Simulation summary

cation-terminated In0.5Ga0.5As(001)/Al2O3 heterostructure, Al atom (bonded to 4 O at 1.73 to 1.96 Å; 2.2 Å from the defect's centre; 1.7 Å into the amorphous Al2O3 from the interface) at an O vacancy (charge +2; 3.3 Å into the amorphous Al2O3 from the interface) in a stack | r²SCAN ΔSCF on HSE06 geometries (remark: atoms' shifts narrowly missed their lab check; one small model of the interface; the alloy is an ordered stand-in; the frozen core made Al's shifts 12% off in test molecules) | Al 2p chemical shift from the average binding energy in the bulk-like region of the amorphous Al2O3 in the absence of the defect 1.20 eV
free-standing (110) slab of tetragonal (P42/nmc) Hf0.5Zr0.5O2 with 6 cation layers, indexed on a 3.6 × 3.6 × 5.2 Å cell, Hf and Zr in alternate planes, with 1 × (3 O replaced by 2 N) on each face per 26 Å² cell | r²SCAN+rVV10 (remark: not checked against measurements; the film left that phase as it relaxed, and what it became depends on the search) | Δd_1,2/d_bulk (cation layers counted from the higher-vacuum-level face) -3.6 % | Δd_2,3/d_bulk (cation layers counted from the higher-vacuum-level face) 3.2 % | Δd_3,4/d_bulk (cation layers counted from the higher-vacuum-level face) 4.2 % | Δd_4,5/d_bulk (cation layers counted from the higher-vacuum-level face) 3.3 % | Δd_5,6/d_bulk (cation layers counted from the higher-vacuum-level face) -3.5 %
gas-phase dissociative ionization e⁻ + BCl3(NCMe) → BCl3⁺ + MeCN + 2 e⁻, NCMe: acetonitrile | CCSD(T)//ωB97X-D3(BJ) (remark: not checked against measurements) | thermochemical threshold Eth(0 K) 11.85 eV
OH- and NH-terminated β-Si3N4(0001) (6.0 OH/nm², 6.0 NH/nm²), (1,3-cyclohexadiene)(p-cymene)ruthenium adsorbed, A = 1.50 nm², P = 10 Pa | transition-state theory on r²SCAN+rVV10 (remark: not checked against measurements; the slab has a lower form) | log10 of the equilibrium fractional coverage of the molecular (non-dissociated) precursor state at 250 °C, ignoring its reactions -7.2
amorphous indium gallium oxide (1:5 In:Ga) with one O replaced by N, site: O, original bonds: O–Ga 1.85 Å, O–Ga 1.86 Å, O–In 2.18 Å | DFT-r2SCAN (remark: a learned potential made the glass; not checked against measurements, and a related check on crystals missed; a single hole may be bound too weakly; one site in one model) | U_eff 0.22 eV
C2H4 on amorphous HfO2 with 6.7 OH/nm², molecular adsorbate, areal density 0.84 nm⁻² | r²SCAN+rVV10 (remark: one small patch, and a learned potential made the glass) | deformation energy of the substrate 0.06 eV | E_def(adsorbate) 0.00 eV | ΔE_int of the deformed adsorbate and slab -0.56 eV | change in nonlocal dispersion energy on adsorption -0.25 eV | change in vibrational zero-point energy (ZPE) due to adsorption 0.04 eV | highest harmonic ν̃ of the adsorbate 3225 cm^-1
bare Mo(110), reaction [C5H7O2]* + Mo(CO)6 → [C5H7O2]Mo(CO)5* + CO at a full inhibitor layer of acetylacetone (enol) (bound by Hacac → C5H7O2* + ½ H2; 3.3 per nm²), 1.54 nm² cell | r²SCAN+rVV10 (remark: not checked against measurements; an unconfirmed saddle) | transition-state energy relative to the separated reactants 1.85 eV | activation energy Ea referenced to the adsorbed state 2.31 eV
WSi2 [I4/mmm], migration of the Ni interstitial | DFT-r2SCAN (remark: not checked against measurements; may not be converged with the cell's size; a lower path may be missing) | formation energy of the highest transition state for Ni migration, referenced to bulk Ni 5.73 eV
second transition state for In–As bond cleavage in InCl2(H2O)-AsH2 (InAs cluster model) by H3PO4 in aqueous solution, 3 further explicit waters, etchant at 1 mol/L, a path on which the metal first binds the new group; at this point: H transfer | B3LYP-D4/C-PCM | length of the In–As bond to the leaving group 2.583 angstrom | imag. freq. (abs. value) 718 cm^-1
SiHCl3* -> SiCl3* + H* on RhSi(011) with the MnP structure, Si-terminated, in the b < a < c setting | RPBE//rev-vdW-DF2 | transition-state energy relative to the gas-phase reactant 0.37 eV
gaseous PEt⁺, doublet, cation of: ethylphosphorus | ωB97X-D3(BJ) | P Hirshfeld charge 0.51 e | net Hirshfeld charge on the Et ligand 0.49 e | integrated spin density on the P atom (Hirshfeld partitioning) 0.86 | Hirshfeld spin population on the ethyl ligand 0.14
the gas-phase dissociation SnMe2(SiH3) → SnMe2 + SiH3 | r²SCAN-D4//ωB97X-D3(BJ) (remark: not checked against measurements) | bond strength (BDE, 0 K) 1.65 eV